{"compound": "wurtzite AlN", "space_group": "P63mc", "system": "vanadium (V, which isn't a vacancy) on Al's site, in its lowest form at each charge", "method": "r2SCAN meta-GGA", "remark": "not checked against measurements", "charge-state +1 relaxation volume, Fermi level pinned to the valence band edge [Å³]": 1.7, "relaxation volume in charge state +1 with the Fermi level at the conduction band minimum [Å³]": 8.5, "biaxial strain coefficient of the formation energy ((001) plane, tensile strain positive) in charge state +1, Fermi energy at the valence-band maximum [meV/%]": 39, "strain coefficient of the formation energy for uniaxial stress along [100], tension positive, charge state q = +1, EF = VBM [meV/%]": 14}
{"compound": "hafnium zirconium oxide (HfZrO₄)", "space_group": "Pc, no. 7", "system": "Ag atom occupying a Hf lattice site, polar orthorhombic phase, Hf and Zr in alternate (001) planes, charge +1, spin 1, about C1 symmetry, nucleus: Hf with 7 O at 2.03 to 2.24 Å, 2.24 Å from the atom with the most spin", "method": "HSE06 hybrid DFT", "remark": "a lower, rearranged state exists", "net spin within the atom's Voronoi cell [electrons]": -0.008, "p-orbital spin population in the atom's PAW sphere [electrons]": -0.001, "d-orbital spin population in the atom's PAW sphere [electrons]": -0.007}
{"compound": "wurtzite GaN", "system": "As-Be pair (As(N)–Beᵢ), charge +2, Cs symmetry, local vibrational mode: the highest of 7", "method": "HSE06 at r2SCAN's lattice", "remark": "may lie within the host's longitudinal optical band", "harmonic wavenumber ν̃ [cm⁻¹]": 792}
{"compound": "pristine C54 TiSi₂(001)", "system": "O atom (bonded to 2 Si and Ti of the surface) of reacted W(CO)6 (split into C6O5W (on Si and Ti) and O (on Si and Ti)), adsorbed at an areal density of 0.64/nm²", "method": "r2SCAN on r2SCAN+rVV10 geometries", "remark": "the thin slab distorts; the surface is metastable, as it has a lower form; other products may be lower", "initial-state Bader charge of O (no core hole) [e]": -1.61, "Bader charge on O in the core-hole state, including the charge of the hole [e]": -1.01, "number of electrons gained by the adsorbate on core-hole formation from Bader analysis, which overestimates the charge transfer": 0.43}
{"compound": "hydroxylated wurtzite ZnO(0001) surface with 5.6 OH per nm² in bridge sites", "system": "surface Zn atom (bonded to 4 O; 1.2 Å below the adsorbate-free surface's top heavy atom; one of 4 alike) beside reacted Si2Cl6 (split into Cl5Si2 (on O) and Cl (on Zn)), adsorbed at an areal density of 0.92/nm²", "method": "r2SCAN ΔSCF on r2SCAN+rVV10 geometries", "remark": "its lab check passed, but had no case like this; the slab has an unscreened polarization field; other products may be lower", "final-state term of ΔEB(Zn 2p3/2) relative to the substrate peak [eV]": 0.16}
{"compound": "amorphous SiO2 with 1.4 free OH per nm²", "system": "reaction Si* + 4 iPrOH(g) → Si vacancy holding 4 H + Si(OiPr)4(g) at a top Si atom (originally bonded to 4 O), 1.45 nm² cell", "method": "RPBE//r2SCAN+rVV10", "remark": "r2SCAN+rVV10 missed its lab check on which materials etch; a state may be metastable; another Si also takes a fifth neighbour, which the equation doesn't show; one patch of a glass that a learned potential made; the site is in a strained three-membered ring; the surface is metastable, as it has a lower form", "overall ΔE per removed atom [eV]": -1.22}
{"compound": "Si₃H₈ on Ni-terminated δ-Ni₂Si(100) (b < a < c setting) with 2.9 CH₂CHCH₂ nm⁻² preadsorbed", "system": "cell cross-section 1.05 nm^2", "method": "rev-vdW-DF2", "remark": "the layer rearranges into a higher form than its reference, and a lower one may exist; an adsorbate has partly split; it may split as it lands", "q_Bader(ads) [e]": 0.05, "ΔΦ (after minus before adsorption) [eV]": 0.18, "upper end of the adsorbate's harmonic vibrational spectrum [cm⁻¹]": 2124}
{"compound": "the reaction Ni(CH2CHCH2)* + H* → Ni* + CH3CHCH2* on Al-terminated NiAl(100)", "method": "r2SCAN+rVV10//rev-vdW-DF2", "remark": "this method puts whole depositions too far uphill", "ΔrE for separately adsorbed species [eV]": 0.62}
{"compound": "an O vacancy with added 2 F near the interface of monoclinic HfO2(001) on amorphous SiO2", "system": "0.7 Å into the monoclinic HfO2 from interface 1", "method": "HSE06 hybrid DFT", "remark": "one site in one model; this method missed its lab check", "a_iso (17O, atom with the most spin, q = +1) [MHz]": -48.5}
{"compound": "hydroxylated monoclinic ZrO2(-111), with 4.5 bridging OH per nm²", "system": "Mg atom (bonded to 5 C, and to 2 O of the surface) of intact adsorbed MgCp2, coverage 0.75 per nm²", "method": "PBEsol ΔSCF on r2SCAN+rVV10 geometries", "remark": "its lab check passed, but had no case like this; partly dissociated, with a bond stretched by over 18%; its calibration, in a metal, may not carry over; a bond of the surface opens", "BE(Mg 2p3/2) relative to E_vac of the surface prior to adsorption (single-line experimental calibration) [eV]": 54.65}
{"compound": "tetragonal intermetallic TiAl", "space_group": "P4/mmm, no. 123", "system": "O atoms dispersed at random in the lattice interstices, 5.9 defects per 100 lattice sites", "method": "DFT (PBEsol)", "minimum O–O nearest-neighbor distance [Å]": 2.74, "shortest O–Al distance [Å]": 1.82, "shortest O–Ti distance [Å]": 2.02, "minimum Al–Al nearest-neighbor distance [Å]": 2.70, "shortest Al–Ti distance [Å]": 2.61, "minimum Ti–Ti nearest-neighbor distance [Å]": 2.74}
{"compound": "Si dangling bond back-bonded to three Si atoms, plus added NH₂, near the HfO₂/Si(001) interface", "system": "d = 0.7 Å into Si, interface 2: lower Si(001)/HfO₂", "method": "HISS", "remark": "one site in one model; the site was built around H, so may be tight; a lower structure may be missing; the passivant also bonds to other atoms; its depth differs with its charge; not checked against measurements", "ΔE of passivation with N₂ and H₂ molecular references at EF = E_midgap(Si), negative = exothermic [eV]": -3.17, "energy of the passivation reaction consuming NH₃ and liberating 1/2 H₂, for a Fermi level in the middle of the Si gap (negative values exothermic) [eV]": -1.95}
{"compound": "amorphous oxide with a metal composition of In:Ga:Zn = 2:3:1", "system": "In atom (neighbours O at 2.03, 2.08, 2.09 and 2.20 Å; nearest metal Zn at 3.10 Å; 2.44 Å from the defect) at an O vacancy (charge +2; the missing O was bonded to 1 In, 1 Ga and 1 Zn; nearest metals Zn at 2.3 Å, In at 2.4 Å, Ga at 2.6 Å, In at 3.0 Å and In at 3.2 Å)", "method": "LAK ΔSCF on r2SCAN geometries", "remark": "not checked against measurements; a learned potential made the glass; includes a lasting rearrangement of the glass; without the cell's charged background, about 0.2 eV higher per unit of positive charge", "In 3d core-level shift (CLS) from the mean In binding energy in the pristine film [eV]": 1.09}
{"compound": "clean Ru(0001)", "system": "ordered monolayer of the phosphonic acid C6H2F5O3P (R-PO(OH)2 → RPO3H* + ½ H2, R = pentafluorophenyl), surface density 3.97 molecules per nm², 2 in each cell", "method": "rev-vdW-DF2", "remark": "not checked against measurements", "average reaction energy per adsorbate (uncoated surface and gas as reference, negative = favourable) [eV]": -2.56, "grafting energy per unit area from the vapour onto the ungrafted surface (negative = favourable) [eV/nm²]": -10.2, "work function of the unfunctionalized surface [eV]": 5.34}
{"compound": "WBr₅* on Si-terminated tetragonal WSi₂(112) with I* preadsorbed at 5.6 nm⁻²", "system": "cell cross-section 1.24 nm^2", "method": "optB88-vdW//rev-vdW-DF2", "remark": "the same calculation in rev-vdW-DF2 missed its lab check on clean surfaces; the surface itself rearranges; the layer has a lower arrangement that the search missed; may include a further rebuilding of the surface; it binds differently on the clean surface", "change in E_ads with respect to the pristine surface (positive = less strongly bound) [eV]": 2.60}
{"compound": "polar orthorhombic (Pca21) HfO₂ with Al on 6.25% of the cation sites and W on 3.12% of the cation sites", "system": "unstressed, one Hf₂₉Al₂WO₆₄ SQS, uniform polarization inversion, polar → tetragonal → reversed polar", "method": "r2SCAN meta-GGA", "remark": "not checked against measurements; the tetragonal structure is distorted", "ferroelectric switching barrier [meV per formula unit]": 39.7, "ΔE between final and initial polarization states, E_final − E_initial, with dopants kept on their original sites [meV per formula unit]": 9.9, "c-axis spontaneous polarization, half the polarization change on switching [μC cm⁻²]": 45.5}